1. CuBe4O5 in P42/mmc: HSE06, on the structure from r2SCAN+U, of the electrons alone, at long wavelengths refractive index 1.856, birefringence 0.001
2. KLi<sub>3</sub>Lu<sub>4</sub>Si<sub>4</sub>O<sub>16</sub> in P1: r2SCANh, of the electrons alone, at long wavelengths refractive index 1.708, birefringence 0.036
3. Sr<sub>2</sub>PaP<sub>3</sub> in C2/m: r2SCAN, of the electrons alone, at long wavelengths refractive index 3.175, birefringence 0.181
4. Ca<sub>4</sub>HfTi<sub>3</sub>Si<sub>4</sub>O<sub>20</sub> in P-1: PBE0, of the electrons alone, at long wavelengths refractive index 1.897, birefringence 0.143
5. Ba3Be4Si4B4O21 in P21: r2SCAN, of the electrons alone, at long wavelengths refractive index 1.729, birefringence 0.009
6. AlSnPO6 in P312: r2SCAN, of the electrons alone, at long wavelengths refractive index 1.923, birefringence 0.008
7. Magnéli phase Ti<sub>5</sub>O<sub>9</sub>: HSE06, on the structure from r2SCAN+U, of the electrons alone, at long wavelengths refractive index 2.634, birefringence 0.632
8. CaTiO<sub>3</sub> in Pca2<sub>1</sub>: r2SCAN, of the electrons alone, at long wavelengths refractive index 2.303, birefringence 0.048; vs observed: CaTiO3 (perovskite, Pnma): refractive index 2.34 (at 589 nm), size of the birefringence 0.017 (at 589 nm)
9. BaSr<sub>3</sub>Mn<sub>4</sub>O<sub>12</sub> in R-3m: HSE06, on the structure from r2SCAN+U, of the electrons alone, at long wavelengths refractive index 2.755, birefringence 0.003
10. BaPbHf<sub>2</sub>Se<sub>2</sub>S<sub>4</sub> in Pmn2<sub>1</sub>: HSEsol, of the electrons alone, at long wavelengths refractive index 2.992, birefringence 0.026
11. SrMgZnN2 in P3m1: r2SCAN, of the electrons alone, at long wavelengths refractive index 2.514, birefringence 0.036
12. Sr<sub>2</sub>TiVO<sub>6</sub> in I4/mmm: HSE06, on the structure from r2SCAN+U, of the electrons alone, at long wavelengths refractive index 2.317, birefringence 0.053
13. NiNb<sub>2</sub>O<sub>6</sub> in P4<sub>2</sub>/mnm: HSE06, on the structure from r2SCAN+U, of the electrons alone, at long wavelengths refractive index 2.340, birefringence 0.110
14. BaPb<sub>4</sub>O<sub>5</sub> in P4/n: HSEsol, of the electrons alone, at long wavelengths refractive index 2.221, birefringence 0.096
15. Li5Sc4NbRh4CdSn5 in I-4: r2SCANh, of the electrons alone, at long wavelengths refractive index 4.267, birefringence 0.010
16. Sr<sub>18</sub>NiTi<sub>6</sub>Si<sub>2</sub>O<sub>36</sub> in Fmmm: r2SCAN, of the electrons alone, at long wavelengths refractive index 2.169, birefringence 0.133
17. CdGa<sub>18</sub>P<sub>18</sub>S in R3: r2SCANh, of the electrons alone, at long wavelengths refractive index 2.961, birefringence 0.010
18. SrMn(CO3)2 in P63/m: HSE06, on the structure from r2SCAN+U, of the electrons alone, at long wavelengths refractive index 1.648, birefringence 0.169
19. Hf<sub>3</sub>(CN<sub>2</sub>)F<sub>10</sub> in C2/m: r2SCANh, of the electrons alone, at long wavelengths refractive index 1.516, birefringence 0.314
20. UWO<sub>6</sub> in R-3: r2SCANh, of the electrons alone, at long wavelengths refractive index 2.437, birefringence 0.052
21. Bi<sub>2</sub>Ti<sub>2</sub>O<sub>7</sub> in Cc: r2SCANh, of the electrons alone, at long wavelengths refractive index 2.460, birefringence 0.050
22. GaVO<sub>4</sub> in P-1: r2SCAN, of the electrons alone, at long wavelengths refractive index 2.486, birefringence 0.219
23. FeTi2NbO8 in C2/m: PBEsol+U, on the structure from r2SCAN+U, of the electrons alone, at long wavelengths refractive index 2.787, birefringence 0.232
24. RhVO<sub>4</sub> in I4<sub>1</sub>md: r2SCAN, of the electrons alone, at long wavelengths refractive index 3.947, birefringence 0.242